Simulation summary

Calculations on GdNaCs2H2F4 (P-3m1) with r2SCAN meta-GGA (remark: the magnetic order is undecided) yield a net spin moment of 0.70 μB/atom.

Calculations on NbTaHf10Si20As4 (P-1) with r2SCAN meta-GGA yield a net spin moment of 0.00 μB/atom.

Calculations on LaSbSe (P4/nmm) with r2SCAN meta-GGA yield a net spin moment of 0.00 μB/atom.

With r2SCAN meta-GGA, we obtain for W19KN30 (Amm2) a net spin moment of 0.00 μB/atom.